Computed values

When the (110) surface of YZrZn2 [P4/mmm] (7.2 Å film) is calculated with HISS, the work function is 3.76 eV.
When a hexagonal Al3Cu2NiZr3(10-10) slab [P-62m] (11.2 Å thick film) is calculated with HSE06, the work function is 3.27 eV.
We ran HSE06 on a (100)-oriented film of Hf2IrSi2 (ca. 8 Å thick, in the ordered crystal's own setting, outermost Ir sites occupied by Ni) and found that its work function is 4.00 eV.
When the (110) surface of SrLaAgIn [F-43m] (8.2 Å film) is calculated with PBEsol, the work function is 3.18 eV.
Measurements on TiSi2 (Fddd) find a work function of 3.95 eV. We ran optB88-vdW on the (110) surface of C54 TiSi2 [Fddd] (8.2 Å film) and found that its work function is 4.21 eV.
We ran r2SCAN+D3(BJ) on a sheet of GeSeTe [P3m1] (2 layers) (remark: doubtful) and found that its work function is 5.32 eV.
When a monoclinic CrO4U(001) slab [P2_1/c] (5.3 Å thick film) is calculated with PBEsol (remark: doubtful), the work function is 3.59 eV.
When a tetragonal Mo3Nb2Ta(101) slab [P4/mmm] (12.1 Å thick film) is calculated with r2SCAN+SOC, the work function is 3.69 eV.